{"formula": "Sr₂NiN₂", "sg": "I4/mmm", "xc": "r2SCAN", "conduction-band effective mass [mₑ]": 5.20}
{"formula": "Ba₂Sc₃Sn₄", "sg": "P2₁/c", "xc": "r2SCAN", "N(E_F) with SOC [per eV per atom]": 0.23}
{"formula": "Fe₂₁O₂₃", "sg": "P1", "xc": "HSE06", "size of the largest magnetic moment inside any iron atomic sphere [μB]": 3.98, "size of the largest magnetic moment inside any oxygen atomic sphere [μB]": 0.19}
{"formula": "Sr₂Au₆GaSi", "sg": "R3̄m", "xc": "r2SCAN", "ε_1 at 633 nm": -8.9, "imaginary part of the dielectric function at 633 nm": 14}
{"formula": "In₂Ga₂Al", "sg": "P4/mbm", "xc": "r2SCAN", "nearest-neighbour Ga–Ga distance [Å]": 2.59, "first-neighbor distance r(Ga–Al) [Å]": 2.73, "first-neighbor distance r(In–Ga) [Å]": 2.88}
{"formula": "K₇US₆", "sg": "R3", "xc": "r2SCAN+rVV10", "magnetic moment [Bohr magnetons per atom]": 0.0}
{"formula": "ScCuSi", "sg": "Pnma", "xc": "r2SCAN", "per-atom electron population of the occupied Sc(3d) states": 1.9, "centroid of the occupied Sc 3d PDOS (E_F = 0) [eV]": -2.26, "per-atom electron population of the occupied Cu(3d) states": 9.7, "centroid of the occupied Cu 3d PDOS (E_F = 0) [eV]": -3.80, "per-atom electron population of the occupied Si(3p) states": 3.5, "centroid of the occupied Si 3p PDOS (E_F = 0) [eV]": -3.08}
{"formula": "SrZn2F6", "sg": "P-31m", "xc": "r2SCAN", "conduction-band effective mass [mₑ]": 0.54}
{"formula": "MnSn2O2Br2", "sg": "C2/m", "xc": "HSE06", "calculated electronic band gap [eV]": 2.8}
{"formula": "Ta4CuGe", "sg": "P4/mcc", "xc": "r2SCAN", "volume-normalised absorption cross-section of a small spherical particle in water over 400–700 nm [μm²/μm³]": 12, "volume-normalised absorption cross-section of a small spherical particle in water over 700–1350 nm [μm²/μm³]": 4.7}
{"formula": "SrSnGe", "sg": "P3m1", "xc": "r2SCAN", "Im ε_inter at ħω = 3 eV": 21, "Im ε_inter at ħω = 5 eV": 7.7}
{"formula": "Ti₂CuN", "sg": "Cmcm", "xc": "r2SCAN", "ε_1 at 633 nm": -0.30, "imaginary part of the dielectric function at 633 nm": 19}